DFT (r2SCAN) run on Y6As5Se [C2/m] finished: minimum Y–As interatomic distance = 2.86 Å, minimum Y–Se interatomic distance = 2.95 Å
r2SCAN with spin–orbit coupling run on Li3CaReN3 [R-3] finished: valence-band spin splitting = 0.00 meV, spin-splitting parameter α of the valence band = 0.00 eV Å, spin-splitting energy ΔE (CB) = 0.00 meV, conduction-band spin-splitting coefficient α = 0.00 eV Å
DFT (r2SCAN) run on TmCu2Si2 [I4/mmm] finished: elastic stiffness constant C11 = 226 GPa, elastic stiffness constant C12 = 63.8 GPa, elastic stiffness constant C13 = 89.3 GPa, elastic stiffness constant C33 = 229 GPa, elastic stiffness constant C44 = 96.0 GPa, elastic stiffness constant C66 = 68.0 GPa
DFT (r2SCAN) run on CaYCo4 [F-43m] finished: unscreened free-carrier plasma energy ħω_p = 3.48 eV, ħω of the lowest plasmon = 8.53 eV, plasmonic quality factor −ε1/ε2 at 633 nm = 0.44, solar absorptance of an opaque sample = 38 %, daylight transmission at 10 nm thickness = 24 %, mean imaginary dielectric constant ε₂ due to interband transitions at wavelengths of 800 to 2500 nm = 44
DFT (r2SCAN) run on La2Pt3Ge [Fmmm] finished: unscreened free-carrier plasma energy ħω_p = 2.17 eV, lowest unscreened intraband plasma energy over electric-field directions = 1.86 eV, ħω of the lowest plasmon = 11.75 eV, plasmonic quality factor −ε1/ε2 at 633 nm = 0.29, solar absorptance of an opaque sample = 44 %, daylight transmission at 10 nm thickness = 36 %
DFT (r2SCAN) run on CrRh2Pt [P4/mmm] finished: bulk modulus B0 = 233 GPa
DFT (r2SCAN) run on Ni2MnAl [P4/mmm] finished: net spin moment = 1.2 μ_B/atom
DFT (r2SCAN) run on Mg2PtCu [Pmmm] finished: EFG Vzz (Mg) = 0.22 ×10²¹ V/m², Mg quadrupolar asymmetry parameter ηQ = 0.67, absolute value of the nuclear quadrupole coupling constant of magnesium = 1.04 MHz, highest NQR transition frequency for Mg = 0.291 MHz, EFG Vzz (Cu) = -1.37 ×10²¹ V/m², Cu quadrupolar asymmetry parameter ηQ = 0.14
DFT (r2SCAN) run on MnAgZn [P4/nmm] finished: perceptual lightness L* = 78, CIE a* = 10, CIE b* = -2, chroma C* = 10
DFT (r2SCAN) run on Sc3AlSi2 [Immm] finished: bulk modulus B0 = 97 GPa
DFT (r2SCAN) run on Mg3Cu4Al2 [C2/m] finished: perceptual lightness L* = 87, CIE a* = 0.00, CIE b* = 2, chroma C* = 2
r2SCAN+rVV10 run on Hg2AsF6 [C2/m] finished: perceptual lightness L* = 67, CIE a* = 0.00, CIE b* = 1, chroma C* = 1
r2SCAN+rVV10 run on KYZnCl6 [P-31c] finished: mean atoms-in-molecules (AIM) charge on K = 0.87 e, mean atoms-in-molecules (AIM) charge on Y = 2.19 e, mean atoms-in-molecules (AIM) charge on Zn = 1.24 e, mean atoms-in-molecules (AIM) charge on Cl = -0.72 e
DFT (r2SCAN) run on Y3Ru2Ge7 [Cmmm] finished: Fermi-level DOS projected onto Y 4d orbitals (per eV per Y atom) = 0.40, Fermi-level DOS projected onto Ru 4d orbitals (per eV per Ru atom) = 0.54, Fermi-level DOS projected onto Ge 4s orbitals (per eV per Ge atom) = 0.046, Fermi-level DOS projected onto Ge 4p orbitals (per eV per Ge atom) = 0.23
r2SCAN+rVV10 run on LiHI [C2/m] finished: formation energy per atom = -0.9 eV/atom
DFT (r2SCAN) run on ScGe3 [Cmcm] finished: maximum ρλ over the transport axes = 29.1 ×10⁻¹⁶ Ω m²